Calculated properties

Q: What does r2SCAN+rVV10 give for Ba2GeAs2 in P21/c?
A: The ∂Eg/∂p is -4.7 meV/GPa, the theoretical slope of Eg versus the natural logarithm of volume is 0.18 eV, the theoretical direct band gap deformation potential ∂Eg,dir/∂ln V is 0.29 eV and the K is 38.9 GPa.

Q: What does r2SCAN meta-GGA give for PbVO₆P in P2₁/c?
A: The ∂Eg/∂p is -43.9 meV/GPa, the theoretical slope of Eg versus the natural logarithm of volume is 3.17 eV, the theoretical direct band gap deformation potential ∂Eg,dir/∂ln V is 3.27 eV and the K is 72.1 GPa.